Simulation summary

compound	symmetry	theory	result
Rb2TeSe2	Cmc2_1, #36	r2SCAN+rVV10	first moment of the normalized rubidium partial phonon density of states 74 cm^-1; first moment of the normalized tellurium partial phonon density of states 100 cm^-1; first moment of the normalized selenium partial phonon density of states 107 cm^-1
FeGeF6	P-1, #2	r2SCAN+U	first moment of the normalized iron partial phonon density of states 211 cm^-1; first moment of the normalized germanium partial phonon density of states 314 cm^-1; first moment of the normalized fluorine partial phonon density of states 328 cm^-1